Computed values

an N dangling bond (backed by two Si) with added H near the interface of Si3N4 on the polar faces of GaN (1.8 Å into the amorphous Si3N4 from interface 2, the N face, (000-1), of GaN against Si3N4) was studied in DFT-HSE06 (remark: one site in one model; a lower structure may be missing; a form with H as a separate proton is probably lower; not checked against measurements), where its E_B for H relative to H_i 1.8 Å into a-Si₃N₄ (E_F at GaN VBM, E_B > 0 bound) equals -1.06 eV.